Ta2Zr3VN6 [P-6m2, hexagonal] / r2SCAN meta-GGA / ρ(300 K): 86.2 μΩ·cm
lead chloride [P2_1/m, monoclinic], (100) in-plane biaxial strain of +1.5% / HSE06 hybrid DFT / theoretical Eg^dir: 4.746 eV / elastic strain energy: 1.243 meV atom⁻¹ / mean in-plane normal stress in the tension-positive convention: 0.419 GPa [expt.: unstrained PbCl2 (orthorhombic, Pnma): band gap 4.88 eV (298 K)]
CrNi2Ag [P4/mmm] / HSE06 hybrid DFT / lowest Γ-point phonon frequency excluding acoustic modes (imaginary reported as negative): 96.40 cm⁻¹
LaYCu2O6 [R32, rhombohedral] / MACE-MPA-0 (machine-learned potential) / average volume per atom: 11.5 Å^3/atom
MgAg2Al2 [C2/m] / EAM (force field) (remark: doubtful: it relaxed to a cell whose proportions differ from the given one's by over 8%) / arithmetic mean of the Voigt and Reuss shear moduli: 18.16 GPa / Young's modulus (Voigt–Reuss–Hill average): 50.73 GPa / ν (Hill average): 0.397 / polycrystalline longitudinal sound velocity: 4.464 km/s / S-wave velocity of the polycrystalline material: 1.847 km/s / elastic-constant Debye temperature TD: 235.9 K
Pt2AgAu [P2/m, monoclinic] / PET-MAD-S 1.6 (machine-learned potential) / lowest Γ-point phonon frequency excluding acoustic modes (imaginary reported as negative): 63.66 cm⁻¹
Sr4CuAu [P4/mmm, tetragonal] / PET-OMat-S (machine-learned potential) / lowest Γ-point phonon frequency excluding acoustic modes (imaginary reported as negative): -41.59 cm⁻¹
Cd7S5SeTe [R3m, rhombohedral] / MACE-MPA-0 (machine-learned potential) / formation enthalpy: -0.46 eV atom⁻¹
TiPtSi [F-43m] / DFT (PBEsol) / formation enthalpy: -0.99 eV atom⁻¹
W5Nb3 [P-4m2, tetragonal] / DFT (PBEsol) (remark: without LO-TO splitting) / maximum zone-center phonon frequency (no LO-TO splitting): 262 cm⁻¹
InAg3 [Pmmm, orthorhombic] / SevenNet-0 (machine-learned potential) / formation enthalpy: -0.03 eV atom⁻¹
ReVS3Te [P3m1, trigonal] / r2SCAN+D3(BJ) (remark: without LO-TO splitting) / maximum zone-center phonon frequency (no LO-TO splitting): 404 cm⁻¹